First-principles data

methylated amorphous SiO$_{2}$ with 2.8 × 10¹⁴ Si-CH$_{3}$/cm² and 1.4 × 10¹⁴ OH/cm² (SiOCH model), reaction OH* + FC6H4NH2 → C6H5FN* + H2O, 1.45 nm² cell, gas at 10 Pa by transition-state theory on HSE06-D3(BJ)//r²SCAN+rVV10 (remark: not checked against measurements; one patch of a glass that a learned potential made; the slab may have a lower form; with estimated vibrations) -> Arrhenius activation energy of desorption of the gaseous product (250 °C) 0.36 eV, log10 of the rate constant of desorption of the gaseous product in s⁻¹ (250 °C) 13.0
amorphous Si3N4 with 4.3 NH2 and 4.3 NH per nm², reaction C7H5O2* + H* → PhCOOH at a full inhibitor layer of benzoic acid (bound by PhCOOH + NH2* → C7H5O2* + NH3; 4.3 per nm²), 1.16 nm² cell by transition-state theory on HSE06-D3(BJ)//r²SCAN+rVV10 (remark: r2SCAN+rVV10 missed its lab check on layers' densities and losses; its edge-sharing tetrahedra may be unusually reactive; one patch of a glass that a learned potential made; other bonds change too; the slab has a lower form) -> Arrhenius activation energy of desorption of the gaseous product (250 °C) 0.94 eV, log10 of the rate constant of desorption of the gaseous product in s⁻¹ (250 °C) 9.0
hydroxylated monoclinic ZrO2(-111), with 4.5 bridging OH per nm², reaction O-H* + HfCl4 → O-HfCl3* + HCl, 1.33 nm² cell, gas at 10 Pa by transition-state theory on r²SCAN+rVV10 (remark: not checked against measurements; with estimated vibrations) -> Arrhenius activation energy of desorption of the gaseous product (250 °C) 0.50 eV, log10 of the prefactor of desorption of the gaseous product in s⁻¹ (250 °C) 15.2, log10 of the rate constant of desorption of the gaseous product in s⁻¹ (250 °C) 10.4
amorphous TiO$_{2}$ surface bearing 4.1 OH groups per nm², reaction O-H* + MoOF4 → O-MoOF3* + HF, 1.46 nm² cell, gas at 10 Pa by transition-state theory on HSE06-D3(BJ)//r²SCAN+rVV10 (remark: not checked against measurements; one patch of a glass that a learned potential made) -> Arrhenius activation energy of desorption of the gaseous product (250 °C) 0.35 eV, log10 of the rate constant of desorption of the gaseous product in s⁻¹ (250 °C) 12.6
Cu2O(100) with 5.6 bridging OH per nm² (a model of copper's native oxide), reaction C5H7O2* + H* → Hacac at a full inhibitor layer of acetylacetone (enol) (bound by Hacac + OH* → C5H7O2* + H2O; 2.8 per nm²), 1.43 nm² cell by transition-state theory on r²SCAN+rVV10 (remark: this method missed its lab check on layers' densities and losses) -> Arrhenius activation energy of desorption of the gaseous product (250 °C) 1.19 eV, log10 of the prefactor of desorption of the gaseous product in s⁻¹ (250 °C) 18.5, log10 of the rate constant of desorption of the gaseous product in s⁻¹ (250 °C) 7.1
amorphous HfO2 with 6.7 OH per nm², reaction O-H* + Hf(MeCp)2Me2 → O-Hf(MeCp)2Me* + CH4 (Hf(MeCp)2Me2 = dimethylbis(methylcyclopentadienyl)hafnium), 1.19 nm² cell, gas at 10 Pa by transition-state theory on optB88-vdW//r²SCAN+rVV10 (remark: not checked against measurements; one patch of a glass that a learned potential made) -> Arrhenius activation energy of desorption of the gaseous product (250 °C) 0.22 eV, log10 of the rate constant of desorption of the gaseous product in s⁻¹ (250 °C) 10.8
amorphous Al2O3 with 7.2 OH per nm², reaction OH* + PhCOOH → C7H5O2* + H2O (PhCOOH = benzoic acid), 1.11 nm² cell, gas at 10 Pa by transition-state theory on rev-vdW-DF2//r²SCAN+rVV10 (remark: not checked against measurements; one patch of a glass that a learned potential made; other bonds change too; the slab has a lower form; with estimated vibrations) -> Arrhenius activation energy of desorption of the gaseous product (250 °C) 0.37 eV, log10 of the rate constant of desorption of the gaseous product in s⁻¹ (250 °C) 12.2
TiN(111), with a full layer of O in the places of the next N, and H on one O in three, reaction O-H* + HfI4 → O-HfI3* + HI, 0.93 nm² cell, gas at 10 Pa by transition-state theory on r²SCAN+rVV10 (remark: not checked against measurements) -> Arrhenius activation energy of desorption of the gaseous product (250 °C) 0.27 eV, log10 of the prefactor of desorption of the gaseous product in s⁻¹ (250 °C) 14.7, log10 of the rate constant of desorption of the gaseous product in s⁻¹ (250 °C) 12.1